Computed values

| Compound | Symmetry | System | Theory | Remark | Calculated energy gap between occupied and unoccupied states [eV] |
|---|---|---|---|---|---|
| AlTi4N3 MAX phase | - | boron replacing nitrogen (site 2 of 2), 16.7% B | HSE06 | - | 0.000 |
| rhombohedral CrInO2 | R-3m | nickel replacing chromium, 1 in 7 | r2SCAN | doubtful: the moment doesn't fit the electron count, so bands are partly filled on this k-mesh | 0.000 |
| CuAu-ordered Ga2AsSb | P-4m2 | neutral As-on-Ga antisite, 32-atom cell | LDA | - | 0.000 |
| cubic InTi3N | Pm-3m | germanium replacing indium, 1 in 8 | PBEsol | - | 0.000 |
| monoclinic In5P3Sb2 | C2 | neutral phosphorus antisite on the antimony site, 40-atom cell | AM05 | - | 0.087 |
| skutterudite iridium triphosphide | - | tin replacing phosphorus, 1 in 24 | r2SCAN | - | 0.000 |
| orthorhombic In2ScYN4 | Cmmm | - | BEEF-vdW | - | 0.039 |
| rhombohedral AlGa3As4 | R3m | neutral arsenic vacancy (site 7 of 8), 48-atom cell | SOGGA11 | - | 0.000 |